Computed values

H₂SO₄ attack on a SiF₃-OSiH₃ cluster representing SiO₂ with Si–O bond rupture in aqueous medium, 3 extra explicit H2O, [preassociated etchant] = 1 M, associative mechanism by r2SCAN-D4/SMD//B3LYP-D4 (remark: this method missed its lab check; the change with temperature is unreliable) → log10 of the Eyring rate per bond in s⁻¹ (80 °C, 1 mol/L of preassociated etchant) 2.0, log10 of the Eyring rate per bond in s⁻¹ (160 °C, 1 mol/L of preassociated etchant) 2.3
aqueous reaction of water with the SiGe model cluster GeH(GeH₃)(SiH₃)-SiH₃ that breaks the Ge–Si bond, direct pathway with no adduct intermediate, in pure water, 3 extra water molecules treated explicitly by ωB97M-V/C-PCM//B3LYP-D4 (remark: this method missed its lab check; the change with temperature is unreliable; ωB97M-V's barriers for Ge and SiGe are far above those from measured etch rates) → log10 of the Eyring rate per bond in s⁻¹ (80 °C, in pure water) -19.4, log10 of the Eyring rate per bond in s⁻¹ (160 °C, in pure water) -14.7
aqueous reaction Si(OH)₂F-OH + HF₂⁻ (Si–O bond scission), plus 3 explicit H2O, etchant conc. 1 M, proceeding associatively by DLPNO-CCSD(T)/CBS//B3LYP-D4 plus ωB97M-V/SMD solvation (remark: this method missed its lab check; the change with temperature is unreliable) → log10 of the Eyring rate per bond in s⁻¹ (80 °C, 1 mol/L of etchant) 6.0
Si–Si bond oxidation in SiH₂(OH)-SiH₂F (Si cluster model) by aqueous HO₂⁻, 3 additional explicit water molecules, 1 M etchant, stepwise oxidation by ωB97M-V/C-PCM//B3LYP-D4 (remark: this method missed its lab check; the change with temperature is unreliable) → log10 of the Eyring rate per bond in s⁻¹ (80 °C, 1 mol/L of etchant) 8.9
oxidation by aqueous H₂O₂ of the Si–Si bond in silicon modeled as a SiH₂(OH)–SiH₂OH cluster, 3 additional explicit water molecules, 1 M etchant, stepwise oxidation by r2SCAN-D4/SMD//B3LYP-D4 (remark: this method missed its lab check; the change with temperature is unreliable) → log10 of the Eyring rate per bond in s⁻¹ (80 °C, 1 mol/L of etchant) 1.2
Ge–Si bond oxidation in Ge(GeH₃)(SiH₃)(OH)-SiH₃ (SiGe model cluster) by aqueous HO₂⁻, 3 additional explicit water molecules, 1 M etchant, stepwise oxidation by r2SCAN-D4/SMD//B3LYP-D4 (remark: this method missed its lab check; the change with temperature is unreliable; ωB97M-V's barriers for Ge and SiGe are far above those from measured etch rates) → log10 of the Eyring rate per bond in s⁻¹ (80 °C, 1 mol/L of etchant) 8.3
the aqueous cleavage of the Si-O bond of Si(OH)2F-OSiH3 (a cluster model of SiO2) by F⁻ with NH4⁺, 3 further explicit waters, etchant at 1 mol/L, its parts already together, associative path by LC-ωPBE-D3(BJ)/SMD//B3LYP-D4 (remark: this method missed its lab check; the change with temperature is unreliable) → log10 of the Eyring rate per bond in s⁻¹ (80 °C, 1 mol/L of preassociated etchant) 0.5
aqueous cleavage of the Si-N bond of Si(OPO(OH)2)(OH)2-NHSiH3 (a cluster model of nitride in phosphoric acid) by HF with H3O⁺, 3 extra explicit H2O, [preassociated etchant] = 1 M, associative mechanism by LC-ωPBE-D3(BJ)/SMD//B3LYP-D4 (remark: this method missed its lab check; the change with temperature is unreliable; ωB97M-V's Si-N barriers are far below those from measured etch rates) → log10 of the Eyring rate per bond in s⁻¹ (80 °C, 1 mol/L of preassociated etchant) 9.7
aqueous cleavage of the Ge-S bond of Ge(OH)3-SGeH3 (a cluster model of sulfur-passivated germanium) by H3PO4, plus 3 explicit H2O, etchant conc. 1 M, proceeding associatively by PBE0-D3(BJ)/SMD//B3LYP-D4 (remark: this method missed its lab check; the change with temperature is unreliable) → log10 of the Eyring rate per bond in s⁻¹ (80 °C, 1 mol/L of etchant) 0.1, log10 of the Eyring rate per bond in s⁻¹ (160 °C, 1 mol/L of etchant) 0.3
the aqueous cleavage of the Si-Si bond of SiH(SiH3)(OH)-SiH3 (a cluster model of silicon) by water (helped by H3PO4), 3 further explicit waters, etchant at 1 mol/L, associative path by r2SCAN-D4/SMD//B3LYP-D4 (remark: this method missed its lab check; the change with temperature is unreliable) → log10 of the Eyring rate per bond in s⁻¹ (80 °C, 1 mol/L of etchant) -3.8, log10 of the Eyring rate per bond in s⁻¹ (160 °C, 1 mol/L of etchant) -2.7
splitting of the silicon–chlorine bond of Si(SiH₃)₃–Cl (a cluster mimicking silicon etched with a halogen) by HF₂⁻ in water, with 3 extra water molecules treated explicitly, 1 mol L⁻¹ etchant, direct pathway involving no adduct by LC-ωPBE-D3(BJ)/SMD//B3LYP-D4 (remark: this method missed its lab check; the change with temperature is unreliable; rough, as its top isn't a saddle) → log10 of the Eyring rate per bond in s⁻¹ (80 °C, 1 mol/L of etchant) 3.2
hydrolytic cleavage of the silicon–carbon bond of the low-k organosilicate model compound SiF₃-CH₃ by H₃O⁺ in aqueous acid, no further explicit waters, etchant at 1 mol/L, direct path with no adduct by LC-ωPBE-D3(BJ)/SMD//B3LYP-D4 (remark: this method missed its lab check; the change with temperature is unreliable; with so few waters the separated reactants lie too high, so the etchant seems too reactive) → log10 of the Eyring rate per bond in s⁻¹ (80 °C, 1 mol/L of etchant) -15.8, log10 of the Eyring rate per bond in s⁻¹ (160 °C, 1 mol/L of etchant) -11.6
the aqueous cleavage of the Sc-N bond of Sc(OH)2(H2O)-NHSc(OH)2(H2O) (a cluster model of ScN) by HF2⁻, 3 further explicit waters, etchant at 1 mol/L, a path on which the metal first binds the new group by ωB97M-V/C-PCM//B3LYP-D4 (remark: this method missed its lab check; the change with temperature is unreliable; the metal has fewer neighbors than in many solids, so may react far more easily than its film; the metal may hold too few waters; ωB97M-V's barriers on metals are below measured ones; forms with a further bridge, which can be much lower, were left out) → log10 of the Eyring rate per bond in s⁻¹ (80 °C, 1 mol/L of etchant) 4.5
Si–H bond-breaking reaction of the model silicon cluster SiH₂(SiH₃)-H with OH⁻ in water, plus 3 explicit H2O, etchant conc. 1 M, proceeding associatively by r2SCAN-D4/SMD//B3LYP-D4 (remark: this method missed its lab check; the change with temperature is unreliable) → log10 of the Eyring rate per bond in s⁻¹ (80 °C, 1 mol/L of etchant) 2.4
the aqueous cleavage of the Ge-H bond of Ge(GeH3)2F-H (a cluster model of germanium) by OH⁻, 3 further explicit waters, etchant at 1 mol/L, associative path by ωB97M-V/C-PCM//B3LYP-D4 (remark: this method missed its lab check; the change with temperature is unreliable; rough, as its top isn't a saddle; ωB97M-V's barriers for Ge and SiGe are far above those from measured etch rates) → log10 of the Eyring rate per bond in s⁻¹ (80 °C, 1 mol/L of etchant) -2.8
aqueous cleavage of the Si-O bond of Si(OH)2(O⁻)-OSiH3 (a cluster model of SiO2 in an alkali) by HF, plus 3 explicit H2O, etchant conc. 1 M, proceeding associatively by LC-ωPBE-D3(BJ)/SMD//B3LYP-D4 (remark: this method missed its lab check; the change with temperature is unreliable) → log10 of the Eyring rate per bond in s⁻¹ (80 °C, 1 mol/L of etchant) 5.7
the aqueous cleavage of the Si-Si bond of Si(SiH3)(OH)2-SiH3 (a cluster model of silicon) by F⁻, 3 further explicit waters, etchant at 1 mol/L, associative path by ωB97M-V/C-PCM//B3LYP-D4 (remark: this method missed its lab check; the change with temperature is unreliable) → log10 of the Eyring rate per bond in s⁻¹ (80 °C, 1 mol/L of etchant) 5.8
the aqueous cleavage of the Si-N bond of Si(OH)3-N(SiH3)2 (a cluster model of silicon nitride) by HF with H3PO4, 3 further explicit waters, etchant at 1 mol/L, its parts already together, associative path by r2SCAN-D4/SMD//B3LYP-D4 (remark: this method missed its lab check; the change with temperature is unreliable; ωB97M-V's Si-N barriers are far below those from measured etch rates) → log10 of the Eyring rate per bond in s⁻¹ (80 °C, 1 mol/L of preassociated etchant) 3.4, log10 of the Eyring rate per bond in s⁻¹ (160 °C, 1 mol/L of preassociated etchant) 3.0
the aqueous cleavage of the Si-O bond of Si(OH)3-OSiH3 (a cluster model of SiO2) by HF2⁻, 2 further explicit waters, etchant at 1 mol/L, associative path by LC-ωPBE-D3(BJ)/SMD//B3LYP-D4 (remark: this method missed its lab check; the change with temperature is unreliable) → log10 of the Eyring rate per bond in s⁻¹ (80 °C, 1 mol/L of etchant) 4.0
aqueous oxidation of the Si-Si bond of Si(OSiH3)3-SiH3 (a cluster model of silicon under its native oxide) by HO2⁻, 3 additional explicit water molecules, 1 M etchant, stepwise oxidation by LC-ωPBE-D3(BJ)/SMD//B3LYP-D4 (remark: this method missed its lab check; the change with temperature is unreliable; rough, as its top isn't a saddle) → log10 of the Eyring rate per bond in s⁻¹ (80 °C, 1 mol/L of etchant) 3.2
GeH(GeH₃)₂-SiH₃ + H₂O₂ reaction in water (Ge–Si bond oxidation, cluster model of SiGe), 3 additional explicit water molecules, 1 M etchant, stepwise oxidation by LC-ωPBE-D3(BJ)/SMD//B3LYP-D4 (remark: this method missed its lab check; the change with temperature is unreliable; ωB97M-V's barriers for Ge and SiGe are far above those from measured etch rates) → log10 of the Eyring rate per bond in s⁻¹ (80 °C, 1 mol/L of etchant) -11.2
aqueous cleavage of the Si-O bond of Si(OH)3-OH by F⁻ with NH4⁺, 3 extra explicit H2O, [preassociated etchant] = 1 M, associative mechanism by PBE0-D3(BJ)/SMD//B3LYP-D4 (remark: this method missed its lab check; the change with temperature is unreliable) → log10 of the Eyring rate per bond in s⁻¹ (80 °C, 1 mol/L of preassociated etchant) 3.0
the aqueous cleavage of the Si-O bond of Si(OSiH3)2Cl-OSiH3 (a cluster model of SiO2) by water (helped by H3PO4), 3 further explicit waters, etchant at 1 mol/L, associative path by LC-ωPBE-D3(BJ)/SMD//B3LYP-D4 (remark: this method missed its lab check; the change with temperature is unreliable) → log10 of the Eyring rate per bond in s⁻¹ (80 °C, 1 mol/L of etchant) -0.4, log10 of the Eyring rate per bond in s⁻¹ (160 °C, 1 mol/L of etchant) -0.2
aqueous etch step in which acetic acid breaks the Hf-O bond of the HfO₂ model cluster Hf(OH)₃-OHf(OH)₃, 1 M etchant, 3 more waters treated explicitly, bond from the metal to the incoming group forms first by r2SCAN-D4/SMD//B3LYP-D4 (remark: this method missed its lab check; the change with temperature is unreliable; the metal has fewer neighbors than in many solids, so may react far more easily than its film; the metal may hold too few waters; ωB97M-V's barriers on metals are below measured ones; forms with a further bridge, which can be much lower, were left out) → log10 of the Eyring rate per bond in s⁻¹ (80 °C, 1 mol/L of etchant) 5.6
the aqueous cleavage of the B-O bond of B(OH)2-OSi(OH)3 (a cluster model of borosilicate glass) by H3PO4, 3 further explicit waters, etchant at 1 mol/L, associative path by DLPNO-CCSD(T)/CBS//B3LYP-D4 plus ωB97M-V/SMD solvation (remark: this method missed its lab check; the change with temperature is unreliable) → log10 of the Eyring rate per bond in s⁻¹ (80 °C, 1 mol/L of etchant) 1.8, log10 of the Eyring rate per bond in s⁻¹ (160 °C, 1 mol/L of etchant) 1.8
Si-N hydrolysis in Si(NHSiH₃)₂F-NHSiH₃ (SiN cluster model, aqueous, ethylenediamine-assisted), plus 3 explicit H2O, etchant conc. 1 M, proceeding associatively by LC-ωPBE-D3(BJ)/SMD//B3LYP-D4 (remark: this method missed its lab check; the change with temperature is unreliable; ωB97M-V's Si-N barriers are far below those from measured etch rates) → log10 of the Eyring rate per bond in s⁻¹ (80 °C, 1 mol/L of etchant) 3.9
the aqueous cleavage of the Si-C bond of Si(OH)3-CH2SiH3 (a cluster model of SiC or SiCO) by two HF, 3 further explicit waters, etchant at 1 mol/L, its parts already together, associative path by r2SCAN-D4/SMD//B3LYP-D4 (remark: this method missed its lab check; the change with temperature is unreliable) → log10 of the Eyring rate per bond in s⁻¹ (80 °C, 1 mol/L of preassociated etchant) -10.7
aqueous oxidation of the Si-Si bond of Si(OSiH3)(SiH3)(OH)-SiH3 (a cluster model of silicon with oxygen) by peracetic acid, 3 additional explicit water molecules, 1 M etchant, stepwise oxidation by ωB97M-V/C-PCM//B3LYP-D4 (remark: this method missed its lab check; the change with temperature is unreliable) → log10 of the Eyring rate per bond in s⁻¹ (80 °C, 1 mol/L of etchant) -2.0
H₃PO₄ attack on a GeH₂(SiH₃)-OH cluster representing SiGe with Ge–O bond rupture in aqueous medium, plus 3 explicit H2O, etchant conc. 1 M, proceeding associatively by PBE0-D3(BJ)/SMD//B3LYP-D4 (remark: this method missed its lab check; the change with temperature is unreliable) → log10 of the Eyring rate per bond in s⁻¹ (80 °C, 1 mol/L of etchant) 4.7, log10 of the Eyring rate per bond in s⁻¹ (160 °C, 1 mol/L of etchant) 4.5
NH₃-aided reaction of Si(OH)₃-N(SiH₃)₂ (SiN cluster model) with liquid water to break the Si-N bond, plus 3 explicit H2O, etchant conc. 1 M, proceeding associatively by PBE0-D3(BJ)/SMD//B3LYP-D4 (remark: this method missed its lab check; the change with temperature is unreliable; ωB97M-V's Si-N barriers are far below those from measured etch rates) → log10 of the Eyring rate per bond in s⁻¹ (80 °C, 1 mol/L of etchant) 0.7
aqueous cleavage of the Zn-O bond of Zn(OH)(H2O)2-OSn(OH)3 (a cluster model of an oxide of In, Ga, Zn or Sn, such as IGZO or ITO) by oxalic acid, 1 M etchant, 3 more waters treated explicitly, bond from the metal to the incoming group forms first by PBE0-D3(BJ)/SMD//B3LYP-D4 (remark: this method missed its lab check; the change with temperature is unreliable; the vibrations don't confirm a saddle; the metal has fewer neighbors than in many solids, so may react far more easily than its film; the metal may hold too few waters; ωB97M-V's barriers on metals are below measured ones; forms with a further bridge, which can be much lower, were left out) → log10 of the Eyring rate per bond in s⁻¹ (80 °C, 1 mol/L of etchant) 7.9
H₂O₂-mediated Al–O bond scission in the Al₂O₃ model cluster Al(OH)F(H₂O)-OAl(OH)₂(H₂O) in water without cleavage of the etchant's O–O bond, 1 M etchant, 3 more waters treated explicitly, bond from the metal to the incoming group forms first by PBE0-D3(BJ)/SMD//B3LYP-D4 (remark: this method missed its lab check; the change with temperature is unreliable; the metal has fewer neighbors than in many solids, so may react far more easily than its film; the metal may hold too few waters; ωB97M-V's barriers on metals are below measured ones; forms with a further bridge, which can be much lower, were left out) → log10 of the Eyring rate per bond in s⁻¹ (80 °C, 1 mol/L of etchant) 6.8